First-principles data

Q: What does DFT (r2SCAN) give for Al vacancy in Re2Al (space group I4/mmm) (remark: not checked against measurements)?
A: The migration volume in the basal plane is 6.8 Å³, the in-plane attempt frequency ν* (Vineyard), basal plane is 2.9 THz and the absolute value of the imaginary vibrational frequency at the transition state for diffusion within the basal plane is 7.8 THz.